{"formula": "diamond cubic Si", "sg": "Fd-3m", "case": "Au on Si's site next to N on Si's site, charge 0, spin 1, about C3v symmetry, nucleus: Si with 4 Si at 2.35 to 2.36 Å, 7.7 Å from the atom with the most spin, mean of 6 alike", "xc": "r²SCAN on HSE06 geometries", "remark": "the ground state is unsure", "Voronoi spin population of the atom [electrons]": 0.017}